Calculated properties

Cu₅Mg₃ (space group C222, no. 21), neutral v_Mg defect (next to 10 Cu and 2 Mg), magnesium-rich, 32 atoms/cell / PET-OMAD-S (machine-learned potential) / energy of formation: 1.2 eV
AgW₃ (space group Pm-3m, no. 221) / DFT-LDA / DOS near EF (about ±0.4 eV): 0.577 states/eV per atom
Co₅NiP₃ (space group Amm2, no. 38) / PET-OMat-S (machine-learned potential) / transverse sound velocity vt of the polycrystalline aggregate: 3.104 km/s / Debye temperature from elastic constants: 470.4 K
ordered Sc₀.₅Al₀.₅N (space group P3m1, no. 156) / MACE-MPA-0 (machine-learned potential) / ΔHf: -1.5 eV per atom
Mg3ZnO4 (space group C2/m), (010) surface, 6.0 Å film / SevenNet-l3i5 (machine-learned potential) / surface energy: 1.8 J m-2
ScGa3C3 (space group P-6m2), (11-20) surface, 6.9 Å film / r2SCAN+D3(BJ) / ionization potential (IP): 3.8 eV
Nb₃O₆Sr (space group R3m, no. 160), Y_Sr defect, 1/7 substitution / vdW-DF-C09 / DOS near EF (about ±0.4 eV): 0.437 states/eV per atom
FeMnSeTe (space group Pmm2, no. 25), nanosheet, N = 2 layers / PBE+D3(BJ) / cleavage energy: 0.6 J m-2